First-principles data

Calculations on hydrogen chloride [I4mm, No. 107] (under an applied pressure of 4 GPa) with HSE06@PBE yield a theoretical bandgap of 5.82 eV.
With HSE06@PBE, we obtain for ordered Ge1.5Si1.5N4 [C2, No. 5] (under uniaxial strain of +1% in the [100] direction, other dimensions fixed) a theoretical bandgap of 4.13 eV.